crystal  symmetry  system  method  remark  energy of substitution [eV]
cobalt triphosphide skutterudite  -  Cu substitutional on Co, 1 in 8  DFT-PBE  -  2.77
chalcopyrite copper gallium selenide  -  Ag substitutional on Cu, 1 in 8  SevenNet-l3i5 (machine-learned potential)  -  0.28
TiO$_{2}$ (titania)  Pnma  Br substitutional on O (2-fold site), 1 in 16  DFT-PBEsol  -  3.19
GaAlAs$_{2}$  P3m1  Hg substitutional on Al, under -0.8% of biaxial strain in the (0001) plane, 1 in 9  WC  doubtful: it includes the strain energy of another functional's geometry  1.42
WReO$_{6}$  Fm$\bar{3}$m  vanadium substitutional on W, 1 in 4  DFT-PBE  doubtful: the cell isn't fully relaxed  1.02
2H-SnS2  P-3m1  Al substituting for Sn, under -1.6% of biaxial strain in the (0001) plane, 1 in 18  PBE+D3(BJ)  -  -0.40
GeSi$_{2}$N$_{4}$  R3m  Sb substitutional on Ge (4-fold site), 1 in 4  PET-OMAD-S (machine-learned potential)  -  2.78
antiperovskite Ca$_{3}$PbO  Pm$\bar{3}$m  Mn substitutional on Pb, 1 in 8  DFT-PBEsol  doubtful  4.13
W2SSe3  P3m1  Cl substituting for Se (site 2 of 3), 1 in 12  r²SCAN+D3(BJ)  -  1.12
TiMoN$_{2}$  P$\bar{3}$m1  O substitutional on N, 1 in 18  vdW-DF-C09  doubtful: it includes the strain energy of another functional's geometry  -1.53
InGaAl2N4  Pm  Ge substituting for Ga, 1 in 4  revPBE+D3(BJ)  doubtful: it includes the strain energy of another functional's geometry  1.80
ZrTiNbN3  I4mm  Mn substituting for Ti, 1 in 5  MACE-MPA-0 (machine-learned potential)  -  2.95
Au3CuSn4  P-3m1  As substituting for Sn (next to 3 Au and 3 Cu), 1 in 16  DFT (r2SCAN)  doubtful  0.57
Nb$_{3}$Al$_{5}$  Pmmm  Hg substitutional on Al (site 1 of 4), 1 in 20  DFT-PBE  doubtful: it includes the strain energy of another functional's geometry  1.05
In4PAs3  R3m  C substituting for As (site 1 of 3), 1 in 12  PBE+D3(BJ)  doubtful: it includes the strain energy of another functional's geometry  3.18
LaRhSi$_{3}$  I4mm  Ga substitutional on Si (5-fold site), 1 in 15  DFT-PBE  doubtful: it includes the strain energy of another functional's geometry  0.05